{"compound": "HfF₃ adsorbate on the Hf/N-terminated HfN(100) facet", "method": "rev-vdW-DF2", "remark": "this method missed its lab check", "Ead (negative = bound) [eV]": -3.61, "formation energy with Hf(s), HF(g) and H₂(g) as reference states [eV]": -6.83}
{"compound": "amorphous Ga2O3", "system": "O atom (bonded to 3 Ga; 3.66 Å from the defect) at an O vacancy holding one H (charge +1; as H on metal; the missing O was bonded to 3 Ga; nearest metals Ga at 1.9 Å, Ga at 2.2 Å, Ga at 2.2 Å, Ga at 3.2 Å and Ga at 3.4 Å)", "method": "LAK on r2SCAN geometries", "remark": "such values missed their lab check; a learned potential made the glass", "¹⁷O quadrupole coupling constant (C_Q) [MHz]": 5.61}
{"compound": "gallium-doped Hf₀.₂₅Zr₀.₇₅O₂ in the polar Pca2_1 phase, Ga on 6.25% of cation sites with compensating V_O on 1.56% of O sites", "system": "fully relaxed at zero stress, one Zr₂₃Hf₇Ga₂O₆₃ special quasirandom structure, uniform switching path that exchanges the polar and spacer layers", "method": "HSE06 on r2SCAN+rVV10 geometries", "remark": "not checked against measurements", "barrier height for polarization switching [meV per formula unit]": 32.9}
{"compound": "W substituted for Ti at the (131) twin boundary in TiSi₂ (C54 structure)", "system": "1.37 solute atoms per nm², axes named a < b < c", "method": "PBEsol + Landauer transport", "remark": "the same calculation in r2SCAN missed its lab check on pure metals' clean boundaries; the solute hardly binds there; the solute's site lies off the boundary plane; may not be converged", "excess specific resistance relative to the clean boundary [fΩ m²]": 0.26, "AR [fΩ m²]": 2.18, "mean electron reflectivity [%]": 57.6, "Landauer conductance divided by cross-sectional area [×10¹⁵ S/m²]": 0.2644}